DFT results

| formula | symmetry | functional | long-wavelength refractive index | high-frequency relative permittivity | refractive index at 589 nm | long-wavelength Δn | birefringence Δn at 589 nm | constringence |
|---|---|---|---|---|---|---|---|---|
| silver tricyanomethanide | Ima2, #46 | r2SCAN+rVV10 shifted to the HSE06 gap | 1.88 | 3.53 | 1.93 | 0.359 | 0.396 | 23 |